{"compound": "CaRuRhP2", "space_group": "#119", "system": "with the lattice vectors of SrRuRhP2", "method": "DFT-r2SCAN", "resistivity times mean free path, ρλ (along c) [10⁻¹⁶ Ω m²]": 35.91}
{"compound": "AlZnSn", "space_group": "P63mc", "method": "DFT-PBEsol", "resistivity times mean free path, ρλ (along c) [10⁻¹⁶ Ω m²]": 11.92}
{"compound": "LaCuN", "space_group": "P4/nmm", "method": "DFT-PBEsol", "resistivity times mean free path, ρλ (along c) [10⁻¹⁶ Ω m²]": 8.961}
{"compound": "IrCuIn4", "space_group": "#123", "method": "DFT-r2SCAN", "resistivity times mean free path, ρλ (along c) [10⁻¹⁶ Ω m²]": 11.19}
{"compound": "Nb2C", "space_group": "P-3m1", "method": "DFT-r2SCAN", "resistivity times mean free path, ρλ (along c) [10⁻¹⁶ Ω m²]": 22.83}
{"compound": "V2Ir3Al", "space_group": "#123", "method": "DFT-r2SCAN", "resistivity times mean free path, ρλ (along c) [10⁻¹⁶ Ω m²]": 12.94}
{"compound": "ZrCu5", "space_group": "#191", "method": "DFT-PBEsol", "resistivity times mean free path, ρλ (along c) [10⁻¹⁶ Ω m²]": 7.095}
{"compound": "LaAu2ZnGa2", "space_group": "#164", "method": "DFT-r2SCAN", "resistivity times mean free path, ρλ (along c) [10⁻¹⁶ Ω m²]": 17.39}
{"compound": "Ag3AuSn2", "space_group": "P-3m1", "method": "DFT-PBEsol", "resistivity times mean free path, ρλ (along c) [10⁻¹⁶ Ω m²]": 10.72}
{"compound": "LaNi3Zn2", "space_group": "#191", "method": "DFT-PBEsol", "resistivity times mean free path, ρλ (along c) [10⁻¹⁶ Ω m²]": 8.405}
{"compound": "Hf2Ge", "space_group": "#140", "method": "DFT-r2SCAN", "resistivity times mean free path, ρλ (along c) [10⁻¹⁶ Ω m²]": 10.61}
{"compound": "BaAg2Ga3", "space_group": "#191", "system": "with the lattice vectors of BaAg2Sn3", "method": "DFT-PBEsol", "resistivity times mean free path, ρλ (along c) [10⁻¹⁶ Ω m²]": 10.77}
{"compound": "Nb2Rh", "space_group": "#140", "method": "DFT-r2SCAN", "resistivity times mean free path, ρλ (along c) [10⁻¹⁶ Ω m²]": 14.68}
{"compound": "ordered Mg0.5Zn0.5CuGa", "space_group": "#164", "system": "with the lattice vectors of MgIr2ZnGa2", "method": "DFT-PBEsol", "resistivity times mean free path, ρλ (along c) [10⁻¹⁶ Ω m²]": 8.626}
{"compound": "CaMgGe2Al", "space_group": "#119", "method": "DFT-PBEsol", "resistivity times mean free path, ρλ (along c) [10⁻¹⁶ Ω m²]": 8.868}
{"compound": "Ti2As3S", "space_group": "P4mm", "method": "DFT-PBEsol", "resistivity times mean free path, ρλ (along c) [10⁻¹⁶ Ω m²]": 112.9, "Poisson's ratio (Hill average)": 0.296, "longitudinal speed of sound in a polycrystal [km/s]": 5.769, "transverse speed of sound in a polycrystal [km/s]": 3.106, "elastic Debye temperature [K]": 407.4}